According to a fit to the RPA's screening (on r2SCAN's bands), VZn2BiO6 [Pnma] has an inverse range of the screening of 1.34 Å⁻¹.